Computed values

a-GaZnO (Ga:Zn = 1:5), Zn atom (bonded to 4 O at 1.93 to 1.99 Å), melt-quench model no. 3, without defects
functional: r2SCAN with semicore states
remark: such values missed their lab check; a learned potential made the glass; the sign means little, as η is near 1
electric quadrupole interaction constant C_Q(⁶⁷Zn): 14.7 MHz

amorphous indium gallium zinc oxide with an atomic ratio of In:Ga:Zn = 2:1:3, Zn atom (bonded to 5 O; to 4 O without the defect; 2.61 Å from the defect) at interstitial H (charge +1; as a hydroxyl; nearest metals Ga at 2.2 Å, Zn at 2.4 Å, Zn at 2.6 Å, Ga at 2.9 Å and In at 2.9 Å)
functional: r2SCAN
remark: such values missed their lab check; a learned potential made the glass
electric quadrupole interaction constant C_Q(⁶⁷Zn): -18.4 MHz
quadrupolar asymmetry parameter ηQ: 0.34

amorphous In-Zn oxide (In:Zn = 1:2), Zn atom (bonded to 4 O; 2.89 Å from the defect) at an O vacancy (charge 0; the missing O was bonded to 2 In and 2 Zn; nearest metals Zn at 1.5 Å, Zn at 1.6 Å, In at 2.3 Å, In at 2.6 Å and Zn at 2.9 Å)
functional: LAK on r2SCAN geometries
remark: such values missed their lab check; a learned potential made the glass
electric quadrupole interaction constant C_Q(⁶⁷Zn): -29.6 MHz